PBE run on ordered Mg₀.₅Zn₀.₅WO₄ (P2), (001) biaxial strain, ε = +1% finished: electron effective mass = 1.59 electron masses
HSE06 run on MoSe₂, 2D sheet finished: calculated band gap = 2.06 eV
HSE06 run on marcasite-type OsP₂, [100] axis strained uniaxially by +2% finished: calculated band gap = 1.46 eV; vs measured: unstrained OsP2 (Pnnm): optical gap 1.2 eV (ceramic, 298 K, approximate, sintered sample, diffuse reflectance)
HSE06 run on Ga₈P₃NAs₄ (R3m), (0001) biaxial strain, ε = +0.75% finished: calculated band gap = 0.00 eV
PBE run on KTlO2 (Fd-3m) (remark: doubtful: it includes the strain energy of another functional's geometry) finished: formation energy = -0.58 eV per atom
PBE run on GeSe, 2D sheet finished: hole mass (harmonic mean over directions) = 0.287 m_e
PBEsol run on CaCH2O3Cl (C2/m), -2% biaxial strain in the (001) plane (remark: doubtful) finished: electron effective mass = 2.72 electron masses
HSE06 run on MnCdSSe (P3m1), magnetic moments reversed on every other (101̄1) plane finished: magnetic moment = 0.00 μB per atom
r2SCAN run on LiMnF5 (C2/c) finished: largest spin moment on one atom = 2.770 μB
PBE run on ordered Si₀.₅Ge₀.₅ (P3̄m1) finished: lattice constant a = 3.944 Å, lattice constant c = 6.516 Å, density = 3.810 g/cm³, mean distance to the nearest neighbour = 2.417 Å
PBE run on MoS₂, 2D sheet, uniaxial strain of +1.6% in the sheet plane, transverse to the shortest primitive vector finished: ionization energy = 5.91 eV
PBE run on NiBaS₂ (P4/nmm) finished: density of states within about 0.2 eV of the Fermi level = 0.499 states/eV per atom